Simulation summary

Formula; Space group; Functional; Result; measured
Br₄CaK₂; I4/mmm; hybrid DFT (HSE06); "density ρ 2.705 g/cm³; ⟨dNN⟩ 2.940 Å; a 5.657 Å; c lattice constant 16.80 Å; average distance from the K site to its 9 nearest neighbors 3.782 Å"; -
Ag₂Cs₂NiPdSe₄; Pmm2; DFT (r2SCAN); "density ρ 5.556 g/cm³; ⟨dNN⟩ 2.710 Å; a 3.647 Å; b-axis lattice constant 8.043 Å; c lattice constant 9.807 Å; mean first-shell distance at the Ag site 3.304 Å"; -
NiSr₃; P6₃22; DFT (r2SCAN); "density ρ 3.245 g/cm³; ⟨dNN⟩ 2.982 Å; a 7.343 Å; c lattice constant 7.046 Å; average distance from the Ni site to its 6 nearest neighbors 2.982 Å"; -
Fe₂Ga₃Pt; P4/mmm; DFT-PBEsol; "density ρ 11.27 g/cm³; ⟨dNN⟩ 2.500 Å; a 2.940 Å; c lattice constant 8.795 Å; average distance from the Fe site to its 8 nearest neighbors 2.484 Å"; -
Ag₂Sr; P6/mmm; DFT (r2SCAN); "density ρ 6.299 g/cm³; ⟨dNN⟩ 2.974 Å; a 4.763 Å; c lattice constant 4.070 Å; average distance from the Sr site to its 12 nearest neighbors 3.421 Å"; -
Fe₅Ti₄Zr; P4/mmm; DFT-PBEsol; "density ρ 7.163 g/cm³; ⟨dNN⟩ 2.547 Å; a 2.958 Å; c lattice constant 14.88 Å; average distance from the Ti site to its 8 nearest neighbors 2.542 Å"; -
Ni₂PtRu₆; P3̄m1; DFT-PBEsol; "density ρ 12.99 g/cm³; ⟨dNN⟩ 2.590 Å; a 2.655 Å; c lattice constant 19.24 Å; average distance from the Ru site to its 12 nearest neighbors 2.637 Å"; -
AgAuGa2Se4; Aem2; DFT (r2SCAN); "density ρ 6.316 g/cm³; ⟨dNN⟩ 2.443 Å; a 8.350 Å; b-axis lattice constant 8.405 Å; c lattice constant 11.39 Å"; -
Ti3Cu7; C2/m; DFT-PBEsol; "density ρ 7.556 g/cm³; ⟨dNN⟩ 2.503 Å; a 12.32 Å; b-axis lattice constant 4.214 Å; c lattice constant 5.155 Å; β angle of the conventional unit cell 104.9 °"; -
Bi₄Cd₃MgNb₄; Amm2; DFT (r2SCAN); "density ρ 9.398 g/cm³; ⟨dNN⟩ 3.006 Å; a 6.157 Å; b-axis lattice constant 6.156 Å; c lattice constant 14.63 Å; average distance from the Nb site to its 12 nearest neighbors 3.054 Å"; -
NiO₆PbPt₂; Cmmm; DFT (r2SCAN); "density ρ 10.36 g/cm³; ⟨dNN⟩ 1.980 Å; a 7.218 Å; b-axis lattice constant 10.20 Å; c lattice constant 3.274 Å; average distance from the Ni site to its 4 nearest neighbors 1.897 Å"; -
Ag₂LiS₄Sb; I4̄2m; DFT-PBEsol; "density ρ 4.285 g/cm³; ⟨dNN⟩ 2.421 Å; a 5.707 Å; c lattice constant 11.25 Å; average distance from the S site to its 4 nearest neighbors 2.460 Å"; -
Mg4Ta2Pd3Ir3; P4/mmm; DFT (r2SCAN); "density ρ 12.10 g/cm³; ⟨dNN⟩ 2.697 Å; a 4.252 Å; c lattice constant 10.28 Å; average distance from the Ir site to its 12 nearest neighbors 2.824 Å"; -
In2Sc3Ga2P7; I4mm; DFT (r2SCAN); "density ρ 4.473 g/cm³; ⟨dNN⟩ 2.621 Å; a 3.750 Å; c lattice constant 38.06 Å; average distance from the P site to its 6 nearest neighbors 2.675 Å"; -
InNiO₆Sc₂; R3; DFT (r2SCAN); "density ρ 5.251 g/cm³; ⟨dNN⟩ 2.020 Å; a 5.273 Å; c lattice constant 14.16 Å; average distance from the In site to its 6 nearest neighbors 2.187 Å"; -
Mg₂O₄Ti; P3̄m1; DFT-PBEsol; "density ρ 3.370 g/cm³; ⟨dNN⟩ 1.886 Å; a 5.996 Å; c lattice constant 5.080 Å; average distance from the Ti site to its 4 nearest neighbors 1.824 Å"; Mg2O4Ti (Fd-3m): density 3.52 g/cm³ (single crystal, synthetic octahedral crystals, specific gravity)